- Hf2SSe3 (P-3m1): rVV10 formation energy -1.38 eV/atom